r2SCAN+rVV10 gives monoclinic (P21/c) Hf0.25Zr0.75O2 with Ti on 3.12% of the cation sites (stress-free, one quasi-random Zr24Hf7TiO64 cell) (remark: not checked against measurements) a mean optical permittivity of 4.88.

RPBE predicts that diffusion of the substitutional Mo–Ni-vacancy pair along the Σ3 (111)[1-10] STGB of CsCl-type NiAl (remark: not checked against measurements; a lower path may exist) has a migration barrier (along [1-10]) of 2.67 eV, a migration barrier (along [11-2]) of 2.67 eV, a migration barrier in the easiest direction minus the bulk's of 0.32 eV and a migration barrier in the easiest direction minus the bulk's, plus the segregation energy of -0.18 eV.

HSE06 on r2SCAN geometries predicts that an O atom (bonded to 2 Ga and 1 Zn; 3.90 Å from the defect) at interstitial H (charge +1; as a hydroxyl; nearest metals Ga at 2.4 Å, Ga at 2.5 Å, Zn at 2.8 Å, Zn at 2.8 Å and Ga at 3.0 Å) in gallium zinc oxide (amorphous, 1 Ga per 1 Zn) (remark: such values missed their lab check; a learned potential made the glass) has a quadrupole coupling C_Q of ¹⁷O of 4.26 MHz.

r2SCAN gives an In atom (bonded to 6 O; 3.68 Å from the defect) at an O vacancy holding two H (charge 0; as two H on metals; the missing O was bonded to 3 In and 1 Ga; nearest metals Ga at 1.9 Å, In at 2.3 Å, In at 2.4 Å, In at 2.8 Å and Zn at 3.3 Å) in amorphous InGaZnO₄ with a low mass density of 5.53 g cm⁻³ (remark: not checked against measurements; a learned potential made the glass; includes a lasting rearrangement of the glass; with the core hole its sign may differ) an initial-state In 1s binding-energy shift (relative to its element's mean in the defect-free film) of -0.35 eV and an initial-state In 1s binding-energy shift (relative to the same atom without the defect) of -0.12 eV.

r2SCAN on r2SCAN+rVV10 geometries gives the reaction Si-C + HBr → Si-Br + H-C of one molecule with one Si-C bond in H-containing amorphous SiOCN (11 at.% H, simulated as Si₄₀O₄₀N₁₈C₁₀H₁₄) (one typical site, d(Si–C) = 1.86 Å, ∠Si–C–X = 109°, 110° and 112° to this bond, attacked Si coordination 2 O + 1 N + 1 C, leaving C coordination 2 H + 2 Si) (remark: not checked against measurements; the glass is a bond-switching model) an energy of the molecule beside the bond before it reacts (relative to the free gas and the empty glass) of -0.28 eV.

HSE06 on r2SCAN geometries predicts that an In atom (bonded to 6 O at 2.02 to 2.38 Å) in indium gallium oxide (amorphous, 3 In per 1 Ga) (sample 8, generated by quenching, no defect introduced) (remark: such values missed their lab check, which had only other elements; a learned potential made the glass) has a quadrupole coupling C_Q of ¹¹⁵In of -339 MHz.

PBEsol on HSE06 geometries predicts that a defect pair of a phosphorus-for-silicon substitution and a titanium-for-silicon substitution (PSi–TiSi) in 4H-SiC [P6₃mc] (4H polytype, charge 0, spin 1/2, on the quasi-cubic site of Si and the quasi-cubic site of Si, about C1 symmetry, nucleus: Si with 4 C at 1.84 to 1.90 Å, 3.19 Å from the atom with the most spin) has a net spin on the atom (in its Voronoi cell) of 0.013 electrons.

PBEsol predicts that Sb4 adsorbed on clean wurtzite ZnO(10-10) (non-reacted adsorption configuration) (remark: the same calculation in r2SCAN+rVV10 missed its lab check; the flat form isn't level) has an energy of the heaped or upright form less the flat-lying form of 0.20 eV.

HSE06 predicts that a tungsten-for-hafnium substitution (WHf) in ZrHfO₄ [Pc] (polar orthorhombic phase, Hf and Zr in alternate (001) planes, charge 0, spin 1, about C1 symmetry, nucleus: O with 1 W at 2.09 Å, 2 Zr at 2.16 to 2.27 Å and 1 Hf at 2.23 Å, 2.09 Å from the atom with the most spin) has an isotropic ¹⁷O hyperfine coupling a of 1.14 MHz, an axial ¹⁷O hyperfine coupling b (A∥ = a + 2b) of 2.01 MHz, a quadrupole coupling eQVzz/h of ¹⁷O of 1.56 MHz, a field-gradient asymmetry η of 0.88, a net spin on the atom (in its Voronoi cell) of 0.062 electrons and a net p spin on the atom (in its PAW sphere) of 0.014 electrons.

PBEsol at r2SCAN's lattice gives a defect pair of a boron-for-gallium substitution and an oxygen-for-arsenic substitution (BGa–OAs) in zincblende GaAs [F-43m] (charge +1, Cs symmetry, local vibrational mode: the 2nd highest of 4) (remark: the structure may be metastable in r2SCAN) a harmonic wavenumber (64-site cell, one k-point) of 539 cm-1.

HSE06 predicts that interstitial O near the interface of amorphous Hf0.5Zr0.5O2 on amorphous SiO2 (4.0 Å into the amorphous Hf0.5Zr0.5O2 from interface 1, bonded to 3 Hf + 1 O at charge +2, bonded to 1 Hf + 1 Si at charge -2) (remark: one site in one model; a metastable level; the glass itself may hold the carrier; includes a wider rearrangement of the stack; the defect moves or rebonds away from this site; not converged with the cell's size; this method missed its lab check; includes rebonding) has a vertical level above valence band of amorphous Hf0.5Zr0.5O2 (charge +2 to +1) of 5.04 eV, a relaxation energy after the vertical transition (charge +2 to +1) of 4.29 eV and a mass-weighted displacement ΔQ between the charge states (+2/+1) of 6.5 amu^½ Å.

optB88-vdW//rev-vdW-DF2 gives CH₂CH* → C₂H₂* + H* on Al/Ru-terminated RuAl(110) (remark: not checked against measurements) a reaction energy (each species adsorbed separately) of -0.71 eV.